Calculated properties

crystal	symmetry	case	theory	remark	surface energy [J/m2]
OSb₂Sr₄ (1 0 0) surface	I4mm	9.9 Å film	MACE-MPA-0 (machine-learned potential)	doubtful	0.60
NbPd₃Zn₂ (1 1 0) surface	P4/mmm	4.0 Å film	HSEsol	doubtful: it includes the strain energy of another functional's geometry	1.92
YGa6	P4/nbm	(101) surface, 9.2 Å film	HSE06	doubtful: it includes the strain energy of another functional's geometry	0.99
IrSnY (0 0 1) surface	Pnma	4.0 Å film	HSE12s	doubtful: it includes the strain energy of another functional's geometry	1.26
Ag2GeTe3	Cmc21	(110) surface, 13.2 Å film	PET-OMat-S+D3(BJ) (machine-learned potential)	-	0.37
CdSeTe₄Zn₄ (1 0 0) surface	Imm2	6.4 Å film	PBEsol	-	0.35
AuBa₂ (1 0 0) surface	I4/mcm	11.8 Å film	HSEsol	doubtful: it includes the strain energy of another functional's geometry	0.24
Ge₂LaNiZn (1 0 0) surface	I-4m2	8.3 Å film	LDA	doubtful: it includes the strain energy of another functional's geometry	1.46
Mg₂S₃TeZn₂ (0 1 0) surface	Cm	4.0 Å film	r2SCAN	-	0.35
Co2PtNi	I4/mmm	(100) surface, 5.4 Å film	HSE06	doubtful: it includes the strain energy of another functional's geometry	1.56
Na2Li2CaBi2	R-3m	(11-20) surface, 7.4 Å film	PBEsol	-	0.49
AgAuMg₂ (1 1 0) surface	Fm-3m	9.2 Å film	EAM (force field)	-	0.50
IrMoTi₃ (0 0 1) surface	Cmcm	6.6 Å film	r²SCAN+SOC	doubtful: it includes the strain energy of another functional's geometry	2.40
AlMgPdPt (1 1 0) surface	F-43m	13.1 Å film	r²SCAN+SOC	doubtful: it includes the strain energy of another functional's geometry	1.26
Ca₃Ir₄Sn₄ (1 0 0) surface	I-43m	8.0 Å film	LDA (VWN)	doubtful: it includes the strain energy of another functional's geometry	1.51
MgGa2Al2	I4/mmm	(100) surface, 4.1 Å film	PBEsol	-	0.88
PSbSnZn (0 1 0) surface	Cc	8.4 Å film	HSE06	-	0.58
BiMg₈ (1 0 0) surface	I4/mmm	4.9 Å film	LDA	doubtful: it includes the strain energy of another functional's geometry	0.81
Br₂Cl₄Rb₂Ti (1 0 1) surface	I4/mmm	11.7 Å film	r²SCAN+D3(BJ)	-	0.17
CCo₂ (0 0 1) surface	Pnnm	4.3 Å film	PBEsol	-	3.06
AgMgSc₄Zn₂ (11-20) surface	R-3m	11.9 Å film	PBEsol	-	1.33
Cd₄SSe₂Te (1 0 0) surface	I-42m	9.2 Å film	PBEsol	doubtful: the cell's symmetry or starting geometry may have kept it from a lower structure	0.68
MgO₄Zn₃ (0 1 0) surface	P2₁/m	7.5 Å film	LDA	doubtful: it includes the strain energy of another functional's geometry	1.99
Y3Ru2Ge4	C2/m	(010) surface, 4.3 Å film	N12	doubtful: it includes the strain energy of another functional's geometry	1.60